DFT results

[r2SCAN] fcc Ag(111)/Cu(111) bimetal junction with fcc Cu, listed from the bottom up, matched at 3:4 surface cells, strained by up to 0.3%, each crystal's close-packed rows turned from the last one's by 30° (remark: an idealized interface): net sheet charge density of the lower Ag (Bader partitioning) = -0.2 e/nm², Bader charge per area on the upper Cu (positive = electron loss) = 0.2 e/nm²